DFT results

Sr₂CrN₃ in P-1 (at 600 K) was studied in DFT-r2SCAN, where its a-axis κ_ph within one 100 nm crystallite equals 1.4 W/(m K), its b-axis lattice thermal conductivity of a single 100 nm grain equals 1.9 W/(m K) and its lattice thermal conductivity along the c axis within a single 100 nm grain equals 2.1 W/(m K).